compound & case & functional & remark & result \\
\hline
β-Si$_3$N$_4$(0001) with 6.0 NH$_2$/nm² and 6.0 NH/nm² & band of the Si-N stretch of NH2 bonded to Si (mixed with the motion of the slab's own bonds; 2 modes per cell) at the reacting site before the step N-H* + SiMe3(NMe2) → N-SiMe2(NMe2)* + CH4, supercell cross-section 1.5 nm² & r²SCAN+rVV10 & not checked against measurements & per-cell infrared absorption intensity for light polarized normal to the surface 44 km/mol \\
hydroxylated α-Al$_2$O$_3$(0001) with a bridging OH density of 15.3 nm⁻² & band of the rock of CH3 bonded to N (the 3rd highest in wavenumber of 3 such; 2 modes per cell) at the reacting site after the step O-H* + SiMe2(NMe2)2 → O-SiMe2(NMe2)* + HNMe2, supercell cross-section 1.4 nm² & DFT (PBEsol) & not checked against measurements; the product may have lower forms; rough, from few k-points & in-plane infrared intensity I$_x$ + I$_y$ per cell 17 km/mol \\
α-cristobalite SiO2(101) with 4.9 single silanols per nm² & band of the scissor of CH2 bonded to two C (mixed with the antisymmetric deformation of CH3 bonded to C; one mode per cell) at the reacting site after the step O-H* + Si(nPr)Cl3 → O-Si(nPr)Cl2* + HCl, 1.6 nm² cell & r²SCAN+rVV10 & not checked against measurements; the product may have lower forms & per-cell infrared absorption intensity for light polarized normal to the surface 0.0 km/mol \\
Ge(100)-(2×1) surface made up of H–Ge–Ge–OH dimers with all OH groups on one side of the row & band of the skeletal bend at Ge bonded to three Ge and O (mixed with the Hf-O stretch of OH bonded to Ge and Hf; antisymmetric Hf-Cl stretch of Cl bonded to Hf; one mode per cell) at the reacting site after the step O-H* + HfCl4 → O-HfCl3* + HCl, supercell cross-section 1.3 nm² & rev-vdW-DF2 & not checked against measurements; the product may have lower forms & per-cell infrared absorption intensity for light polarized normal to the surface 2.9 km/mol \\